Computed values

GaAl3N4 [C2/m], -1.5% biaxial strain in the (001) plane, other dimensions held | DFT (r2SCAN) | strain-induced change in total energy: 8.811 meV per atom | average in-plane normal stress (+ tensile, − compressive): -11.06 GPa
tetragonal SnPbSi6 [P-42m, no. 111], constrained to the SnGeSi6 lattice | hybrid DFT (HSE06) | calculated direct band gap: 0.201 eV
Cs2Al2P2S [C2/m] | DFT (r2SCAN) | calculated direct band gap: 2.429 eV
tetragonal TiNbAl2 [P4/mmm, no. 123] | DFT (LDA) | atomic volume: 15.6 A^3/atom
tetragonal V5RhZn2 [P-4m2, no. 115] | DFT (r2SCAN) | D(E) averaged from about 0.2 eV below to about 0.2 eV above E_F: 1.122 states/eV per atom
cubic CaIn2O4 [Fd-3m, no. 227] | hybrid DFT (HSE06) | CBM effective mass: 0.32 m_e
monoclinic Ca2Al3InO8 [Pm, no. 6] | DFT-PBEsol | atomic volume: 11.2 A^3/atom
monoclinic KGaBr3 [C2/m, no. 12] | DFT (r2SCAN) | calculated direct band gap: 3.558 eV
Lu3InC2F4 [Cm] | r2SCAN+D3(BJ) | CBM effective mass: 0.51 m_e
Bi2S3 [P21/m] | PET-OMat-S (machine-learned potential) | lowest Γ-point phonon frequency excluding acoustic modes (imaginary reported as negative): 38.67 cm⁻¹
trigonal Co2AlSi2 [P-3m1, no. 164] | optPBE-vdW | atomic volume: 12.5 A^3/atom
cubic MnRh2Ga [Fm-3m, no. 225], under uniaxial strain of +1.5% in the [001] direction, other dimensions fixed | DFT (r2SCAN) | net magnetization: 1.10 μB/atom